Ag3Ca3AsP2 (P3, No. 143)
functional: r2SCAN
E − E(P-62m order, 67% unlike pairs): 1.916 meV/atom